Calculated properties

[transition-state theory on rev-vdW-DF2//r2SCAN+rVV10] clean TiN(100), reaction [C6H6N]* + SiH2I2 → I* + [C6H6N]SiH2I* at a full inhibitor layer of aniline (bound by aniline → C6H6N* + ½ H2; 4.5 per nm²), less one molecule per cell,, lateral cell area 1.78 nm², under 10 Pa of gas (remark: not checked against measurements; a product has no bond to the surface, and might desorb; other bonds change too; the product can fall back, so it assumes a further step that takes 1 s; with estimated vibrations): log10 of the net rate per site in s⁻¹, ignoring competing reactions (250 °C) = -10.4, log10 of the net rate per site in s⁻¹, ignoring competing reactions (400 °C) = -11.0, log10 of the net rate per site in s⁻¹, ignoring competing reactions (550 °C) = -11.3
[HSE06] zinc-blende SiGe, V_{Si}, an ordered alloy, charge -1, spin 3/2, about Td symmetry, nucleus: Si with 4 Ge at 2.40 to 2.41 Å, 4.76 Å from the atom with the most spin, mean of 12 alike: net spin on the atom (in its Voronoi cell) = -0.001 electrons, net p spin on the atom (in its PAW sphere) = -0.001 electrons
[ωB97M-V//ωB97X-D3(BJ)] the gas-phase dissociative ionization e⁻ + AlMe(AsH3) → Al(AsH3)⁺ + CH3 + 2 e⁻ (remark: not checked against measurements): thermochemical threshold energy at 0 K = 8.22 eV
[HSE06 ΔSCF] Si(001) with an overlayer of HfO2, O atom (bonded to 2 Hf at 1.92 to 1.97 Å with an angle of 154°; 5.1 Å into the amorphous HfO2 from the interface) in a stack (remark: atoms' shifts narrowly missed their lab check; one small model of the interface): core-level O 1s binding-energy shift (relative to the mean line inside the amorphous HfO2) = -1.05 eV